Crystal, Symmetry, System, Method, Remark, Result
α-Al2O3, R-3c, "interstitial Cu, net spin 0 μB at charge +1 and 1 μB at charge 0", HSE06, one charge is never the lowest (negative U), donor level (1+/0) above Ev 7.71 eV; donor ionization energy (1+/0) 0.40 eV
m-HfO2, -, "N–Nb defect pair (N_{O}–Nb_{Hf}), ground-state configuration in each charge state", HSE06, its two charges lie on unlike sites or axes; not checked against measurements, acceptor ionization energy (0/1-) 4.32 eV; pressure derivative of the (0/-1) level position above the valence-band maximum 18 meV/GPa; linear pressure coefficient of E_CBM − ε(0/-1) -17 meV/GPa
ordered Mg0.125Zn0.875Se, "F-43m, cubic", "Sb incorporated on the Se sublattice (Sb_{Se}), ordered alloy, 16e site, 4 Zn neighbours at a mean 2.47 Å", HSE06, the host's gap may be too narrow; not checked against measurements, donor level (1+/0) above Ev 0.41 eV; donor ionization energy (1+/0) 2.09 eV; acceptor ionization energy (0/1-) 1.11 eV; acceptor level (0/1-) below Ec 1.39 eV
ordered Ga0.25Al0.75P, "P-43m, cubic", "Si incorporated on the Al sublattice (Si_{Al}), chemically ordered alloy", HSE06 + a hydrogenic model with r2SCAN's band mass, this method missed its lab check, donor level (1+/0) above Ev 2.16 eV; donor ionization energy (1+/0) 0.15 eV
alpha-Bi2Se3, -, Cl interstitial defect (Cl_{i}), DD-RSH-CAM, "a lower state may be missing; the guest may have taken a host atom's site; spin-orbit coupling matters here, and is left out; this method missed its lab check", transition level (1+/1-) above Ev 0.35 eV; transition level (1+/1-) below Ec 0.40 eV
Si2CN4, "Aea2, orthorhombic", Cu incorporated on the C sublattice (Cu_{C}), HSE06, less sure for a partly filled d or f shell; the carriers may be the host's own; a charge may not be stable; the host's gap may be too narrow; this method missed its lab check, triple acceptor level (2-/3-) above Ev 4.00 eV; triple acceptor level (2-/3-) below Ec 1.78 eV
C-type Y2O3, -, "Al–Hf defect pair (Al_{Y}–Hf_{Y}), ground-state configuration in each charge state", HSE06, not checked against measurements, acceptor ionization energy (0/1-) 5.37 eV; pressure derivative of the (0/-1) level position above the valence-band maximum 80 meV/GPa; linear pressure coefficient of E_CBM − ε(0/-1) -51 meV/GPa
single Ni atom adsorbed on a free-standing 2H-MoS2 monolayer at +2% biaxial strain, -, -, r2SCAN+rVV10 + SOC, such values missed their lab check, donor level (1+/0) above Ev -0.13 eV; donor ionization energy (1+/0) 1.42 eV; position of the +1/0 defect transition level relative to E_vac -6.15 eV
bixbyite In2O3, "Ia-3, cubic", "Ca incorporated on the In sublattice (Ca_{In}), at the In site with 6 O neighbors (average distance 2.18 Å), spin moment 2 μB in the +1 charge state and 1 μB in the 0 charge state", HISS, the same atoms are lower as another defect; the host itself traps this carrier about as well; this method missed its lab check, donor level (1+/0) above Ev 0.80 eV; donor ionization energy (1+/0) 2.75 eV
ordered Hf0.5Zr0.5O2, "Pc, monoclinic", "Rh incorporated on the Hf sublattice (Rh_{Hf}), net spin moment: 2 μB for charge +1, 1 μB for charge 0", r2SCAN, this method missed its lab check, donor level (1+/0) above Ev 0.65 eV; donor ionization energy (1+/0) 3.82 eV
Hf_Mo–H_ad complex in free-standing monolayer 2H-MoTe2, -, -, rev-vdW-DF2, the same atoms are lower as another defect; such values missed their lab check, donor level (1+/0) above Ev -0.17 eV; donor ionization energy (1+/0) 1.28 eV; position of the +1/0 defect transition level relative to E_vac -5.25 eV; acceptor ionization energy (0/1-) 0.41 eV; acceptor level (0/1-) below Ec 0.70 eV; position of the 0/-1 defect transition level relative to E_vac -4.67 eV
GaAl7N8, Cm, "interstitial Ag, an ordered alloy", G0W0@r2SCAN + r2SCAN relaxation energies, a lower state may be missing; less sure for a partly filled d or f shell; an unsure finite-size correction; the host's gap may be too narrow; not converged with the cell's size; not checked against measurements, double donor level (2+/1+) above Ev 0.53 eV
hexagonal GaN, -, "Be–Mn defect pair (Be_{Ga}–Mn_{Ga}), ground-state configuration in each charge state", r2SCAN, its two charges lie on unlike sites or axes; not checked against measurements, acceptor ionization energy (0/1-) 1.27 eV; pressure derivative of the (0/-1) level position above the valence-band maximum 11 meV/GPa; linear pressure coefficient of E_CBM − ε(0/-1) 24 meV/GPa
Mo_N in free-standing monolayer h-BN, -, -, r2SCAN+rVV10, such values missed their lab check, donor level (1+/0) above Ev 0.35 eV; position of the +1/0 defect transition level relative to E_vac -5.69 eV; acceptor ionization energy (0/1-) 3.86 eV; position of the 0/-1 defect transition level relative to E_vac -2.18 eV
CuAu-ordered Ga0.5Al0.5As, "P-4m2, tetragonal", "Fe interstitial defect (Fe_{i}), chemically ordered alloy", DD-RSH-CAM, a lower state may be missing; a less sure level; may be too deep; less sure for a partly filled d or f shell; this method missed its lab check, donor level (1+/0) above Ev 1.94 eV; donor ionization energy (1+/0) 0.07 eV
Sb interstitial in amorphous SiBCN with an H content of 8%, -, "lowest-energy site per supercell, averaged over supercells", PBEsol on r2SCAN geometries, not checked against measurements; the glass is a bond-switching model; the guest binds to a flaw of the glass in some cells; charge or spin leaves the guest in some cells; an electronic state is unsure, acceptor ionization energy (0/1-) 1.46 eV
Ti_i in Si-rich a-SiN:H with 13 at.% H, -, "lowest-energy site per supercell, averaged over supercells", r2SCAN, not checked against measurements; the glass is a bond-switching model; the guest binds to a flaw of the glass in some cells; inside a band, triple donor level (3+/2+) above Ev -0.74 eV
α-MoO3, "Pnma, orthorhombic", "Br incorporated on the O sublattice (Br_{O}), Wyckoff 4c, CN = 1 (Mo), d_avg = 1.67 Å", DD-RSH-CAM, a lower state may be missing; the carriers may be the host's own; a charge may not be stable; this method missed its lab check, donor level (1+/0) above Ev 2.91 eV; donor ionization energy (1+/0) 1.75 eV
diamond cubic Si, Fd-3m, "As on Si's site next to S on Si's site, in its lowest form at each charge", HSE06, -, donor level (1+/0) above Ev 1.05 eV; pressure derivative of the (+1/0) level position above the valence-band maximum -9 meV/GPa; linear pressure coefficient of E_CBM − ε(+1/0) -9 meV/GPa
monoclinic ZrO2, -, "Cd incorporated on the Zr sublattice (Cd_{Zr}), net spin moment: 1 μB for charge +1, 0 μB for charge 0", DD-r2SCAN, the same atoms are lower as another defect; the host itself traps this carrier about as well, donor level (1+/0) above Ev 1.08 eV; donor ionization energy (1+/0) 4.93 eV
antimonselite (Sb2Se3), -, "vanadium incorporated on the Sb sublattice, Wyckoff 4c, CN = 5 (Se), d_avg = 2.84 Å", DD-RSH-CAM, less sure for a partly filled d or f shell; this method missed its lab check, acceptor ionization energy (0/1-) 0.44 eV; acceptor level (0/1-) below Ec 0.93 eV
β-Ga2O3, C2/m, "Rh on Ga's site, on the Ga site with 6 O neighbours at a mean 2.00 Å, net spin 2 μB at charge +2 and 1 μB at charge +1", r2SCAN, one charge would lose its carrier to a band; this method missed its lab check, double donor level (2+/1+) above Ev -0.07 eV; double donor level (2+/1+) below Ec 3.09 eV
ordered In0.25Al0.75As, "P-43m, cubic", "Re incorporated on the Al sublattice (Re_{Al}), chemically ordered alloy", DD-RSH-CAM, "spin-orbit coupling matters here, and is left out; less sure for a partly filled d or f shell; a charge may not be stable", double donor level (2+/1+) above Ev 0.25 eV; double donor level (2+/1+) below Ec 2.00 eV
Sn substitutional at the S site of freestanding single-layer 1T-SnS2, -, -, dielectric-dependent range-separated hybrid r2SCAN, a charge is only barely stable; such values missed their lab check, double acceptor level (1-/2-) above Ev 3.48 eV; double acceptor level (1-/2-) below Ec 0.11 eV; position of the -1/-2 defect transition level relative to E_vac -4.55 eV